Calculated properties

gaseous SeMe, name: methylselenium by binary-encounter-Bethe (BEB) theory on Hartree-Fock orbitals with an ωB97M-V threshold (remark: not checked against measurements) => electron-impact ionization rate constant (Maxwellian EEDF, T$_{e}$ = 2 eV) 3.7e-16 m³/s, electron-impact ionization rate constant (Maxwellian EEDF, T$_{e}$ = 3 eV) 2.5e-15 m³/s, electron-impact ionization rate constant (Maxwellian EEDF, T$_{e}$ = 5 eV) 1.3e-14 m³/s, electron-impact ionization rate constant (Maxwellian EEDF, T$_{e}$ = 10 eV) 6e-14 m³/s
gaseous SiF3(OtBu), name: (tert-butoxy)trifluorosilane by binary-encounter-Bethe (BEB) theory on Hartree-Fock orbitals with an ωB97M-V threshold (remark: not checked against measurements) => electron-impact ionization rate constant (Maxwellian EEDF, T$_{e}$ = 2 eV) 9.2e-17 m³/s, electron-impact ionization rate constant (Maxwellian EEDF, T$_{e}$ = 3 eV) 1.1e-15 m³/s, electron-impact ionization rate constant (Maxwellian EEDF, T$_{e}$ = 5 eV) 1.1e-14 m³/s, electron-impact ionization rate constant (Maxwellian EEDF, T$_{e}$ = 10 eV) 7.6e-14 m³/s
gaseous Te(NH2), name: amidotellurium by binary-encounter-Bethe (BEB) theory on Hartree-Fock orbitals with an ωB97M-V threshold (remark: not checked against measurements) => electron-impact ionization rate constant (Maxwellian EEDF, T$_{e}$ = 2 eV) 7.5e-16 m³/s, electron-impact ionization rate constant (Maxwellian EEDF, T$_{e}$ = 3 eV) 4.2e-15 m³/s, electron-impact ionization rate constant (Maxwellian EEDF, T$_{e}$ = 5 eV) 1.9e-14 m³/s, electron-impact ionization rate constant (Maxwellian EEDF, T$_{e}$ = 10 eV) 7.5e-14 m³/s
gaseous SeH(iPr), name: hydrido(isopropyl)selenium by binary-encounter-Bethe (BEB) theory on Hartree-Fock orbitals with an ωB97M-V threshold (remark: not checked against measurements) => electron-impact ionization rate constant (Maxwellian EEDF, T$_{e}$ = 2 eV) 5e-16 m³/s, electron-impact ionization rate constant (Maxwellian EEDF, T$_{e}$ = 3 eV) 3.4e-15 m³/s, electron-impact ionization rate constant (Maxwellian EEDF, T$_{e}$ = 5 eV) 2e-14 m³/s, electron-impact ionization rate constant (Maxwellian EEDF, T$_{e}$ = 10 eV) 9.4e-14 m³/s
gaseous SnCl3I, name: trichloroiodotin by binary-encounter-Bethe (BEB) theory on Hartree-Fock orbitals with an ωB97M-V threshold (remark: not checked against measurements) => electron-impact ionization rate constant (Maxwellian EEDF, T$_{e}$ = 2 eV) 4e-16 m³/s, electron-impact ionization rate constant (Maxwellian EEDF, T$_{e}$ = 3 eV) 3.6e-15 m³/s, electron-impact ionization rate constant (Maxwellian EEDF, T$_{e}$ = 5 eV) 2.4e-14 m³/s, electron-impact ionization rate constant (Maxwellian EEDF, T$_{e}$ = 10 eV) 1.3e-13 m³/s
gaseous BHEt2, name: diethylborane by binary-encounter-Bethe (BEB) theory on Hartree-Fock orbitals with an ωB97M-V threshold (remark: not checked against measurements) => electron-impact ionization rate constant (Maxwellian EEDF, T$_{e}$ = 2 eV) 1.9e-16 m³/s, electron-impact ionization rate constant (Maxwellian EEDF, T$_{e}$ = 3 eV) 1.9e-15 m³/s, electron-impact ionization rate constant (Maxwellian EEDF, T$_{e}$ = 5 eV) 1.5e-14 m³/s, electron-impact ionization rate constant (Maxwellian EEDF, T$_{e}$ = 10 eV) 8.6e-14 m³/s
gaseous c-C4H7F, name: fluorocyclobutane by binary-encounter-Bethe (BEB) theory on Hartree-Fock orbitals with an ωB97M-V threshold (remark: not checked against measurements) => electron-impact ionization rate constant (Maxwellian EEDF, T$_{e}$ = 2 eV) 1.3e-16 m³/s, electron-impact ionization rate constant (Maxwellian EEDF, T$_{e}$ = 3 eV) 1.3e-15 m³/s, electron-impact ionization rate constant (Maxwellian EEDF, T$_{e}$ = 5 eV) 1e-14 m³/s, electron-impact ionization rate constant (Maxwellian EEDF, T$_{e}$ = 10 eV) 6.1e-14 m³/s
gaseous MoCl3(OMe), name: trichloro(methoxo)molybdenum by binary-encounter-Bethe (BEB) theory on Hartree-Fock orbitals with an ωB97M-V threshold (remark: not checked against measurements; Hartree-Fock's electronic state may differ from DFT's) => electron-impact ionization rate constant (Maxwellian EEDF, T$_{e}$ = 2 eV) 2.7e-16 m³/s, electron-impact ionization rate constant (Maxwellian EEDF, T$_{e}$ = 3 eV) 2.5e-15 m³/s, electron-impact ionization rate constant (Maxwellian EEDF, T$_{e}$ = 5 eV) 1.9e-14 m³/s, electron-impact ionization rate constant (Maxwellian EEDF, T$_{e}$ = 10 eV) 1.1e-13 m³/s